Simulation summary

compound, functional, remark, rate per path of hopping on the terrace (25 °C) [s⁻¹], rate per path of hopping on the terrace (100 °C) [s⁻¹], rate per path of hopping on the terrace (250 °C) [s⁻¹], rate per path of hopping on the terrace (400 °C) [s⁻¹]
"single Cu adatom at an Ag-substituted B-type step of Cu(111), with every second edge atom replaced by Ag", transition-state theory on PBEsol with r2SCAN+rVV10's prefactor, "the same calculation in r2SCAN+rVV10 missed its lab check on barriers; the adatom is metastable, as it's lower once it enters or rearranges the surface; the added element's arrangement is assumed; only a scale, as the barrier is under 3 kT", 1.3e+11, 2.2e+11, 4.2e+11, 5.9e+11